Simulation summary

At the RPBE//r2SCAN+rVV10 level, tricarbonyl(trimethylenemethane)ruthenium adsorbed on Ru(0001), with a full layer of H in fcc hollows (1.01 nm² cell) (remark: not checked against measurements) shows a non-dissociative adsorption energy (negative if bound) of 0.29 eV.